{"compound": "rhombohedral BiFeS₃", "space_group": "R3m", "system": "under 4 GPa", "method": "PBEsol", "lattice parameter a [Å]": 6.364, "unit-cell parameter c [Å]": 7.637, "density [g/cm^3]": 6.714, "mean nearest-neighbor separation [Å]": 2.278, "d_min(Fe–first shell) [Å]": 2.188, "longest Fe–neighbour distance in the first coordination sphere [Å]": 2.334}
{"compound": "tetragonal AuCuSb", "space_group": "P4/nmm", "method": "PBEsol", "lattice parameter a [Å]": 4.210, "unit-cell parameter c [Å]": 6.251, "density [g/cm^3]": 11.46, "mean nearest-neighbor separation [Å]": 2.614}
{"compound": "BaSrHf2O6", "space_group": "P4/mmm", "method": "PBE", "lattice parameter a [Å]": 4.170, "unit-cell parameter c [Å]": 8.339, "density [g/cm^3]": 7.764, "mean nearest-neighbor separation [Å]": 2.248, "d_min(Hf–first shell) [Å]": 2.055, "longest Hf–neighbour distance in the first coordination sphere [Å]": 2.114}
{"compound": "α-GaPO₄", "measured": "a = 4.903, c = 11.051 Å (291 K, powder X-ray diffraction), density 3.567 g/cm³ (trigonal)", "method": "LDA", "lattice parameter a [Å]": 4.831, "unit-cell parameter c [Å]": 10.96, "density [g/cm^3]": 3.702, "mean nearest-neighbor separation [Å]": 1.580, "d_min(O–first shell) [Å]": 1.535, "longest O–neighbour distance in the first coordination sphere [Å]": 1.536}